Computed values

bare a-InGaZnO4 surface, surface Ga atom (bonded to 3 O, and to O of the adsorbate; 2.0 Å below the adsorbate-free surface's top heavy atom) beside intact adsorbed hexafluoroacetylacetone (enol), adsorption density 0.86 nm⁻² by r2SCAN ΔSCF on r2SCAN+rVV10 geometries (remark: its lab check passed, but had no case like this; one small patch, and a learned potential made the glass; its calibration, in a metal, may not carry over; at best metastable, as a reacted form is lower; a bond of the surface opens) -> Ga 2p3/2 XPS peak position on a binding-energy scale zeroed at the adsorbate-free surface's vacuum level and calibrated with one measured line 1123.68 eV